DFT results

compound, space group, functional, result
Al2GaZn, P4/mmm, r2SCAN meta-GGA, Zn 3d partial density of states at the Fermi level per eV per Zn atom 0.016; Ga 4s partial density of states at the Fermi level per eV per Ga atom 0.11; Ga 4p partial density of states at the Fermi level per eV per Ga atom 0.27; Al 3p partial density of states at the Fermi level per eV per Al atom 0.25
TlMgSm, P-62m, r2SCAN meta-GGA, Sm 5d partial density of states at the Fermi level per eV per Sm atom 0.21; Tl 6s partial density of states at the Fermi level per eV per Tl atom 0.001; Tl 6p partial density of states at the Fermi level per eV per Tl atom 0.064
Y2AsP, R-3m, r2SCAN meta-GGA, Y 4d partial density of states at the Fermi level per eV per Y atom 0.078; As 4s partial density of states at the Fermi level per eV per As atom 0.00; As 4p partial density of states at the Fermi level per eV per As atom 0.079; P 3p partial density of states at the Fermi level per eV per P atom 0.064
Sn6In12Mg, R-3, r2SCAN meta-GGA, In 5s partial density of states at the Fermi level per eV per In atom 0.12; In 5p partial density of states at the Fermi level per eV per In atom 0.32; Sn 5s partial density of states at the Fermi level per eV per Sn atom 0.076; Sn 5p partial density of states at the Fermi level per eV per Sn atom 0.43
Zn5AuY6, Cmmm, r2SCAN meta-GGA, Y 4d partial density of states at the Fermi level per eV per Y atom 1.09; Au 5d partial density of states at the Fermi level per eV per Au atom 0.084; Zn 3d partial density of states at the Fermi level per eV per Zn atom 0.017
Gd3Ni2Hg2, Cmmm, r2SCAN meta-GGA, Gd 5d partial density of states at the Fermi level per eV per Gd atom 0.71; Gd 4f partial density of states at the Fermi level per eV per Gd atom 0.041; Ni 3d partial density of states at the Fermi level per eV per Ni atom 0.46; Hg 5d partial density of states at the Fermi level per eV per Hg atom 0.027
Pd5Hf3, P4/mmm, r2SCAN meta-GGA, Hf 5d partial density of states at the Fermi level per eV per Hf atom 0.63; Pd 4d partial density of states at the Fermi level per eV per Pd atom 0.12
AlSb2O6, P321, r2SCAN meta-GGA, Al 3p partial density of states at the Fermi level per eV per Al atom 0.018; Sb 5s partial density of states at the Fermi level per eV per Sb atom 0.29; Sb 5p partial density of states at the Fermi level per eV per Sb atom 0.028; O 2p partial density of states at the Fermi level per eV per O atom 0.12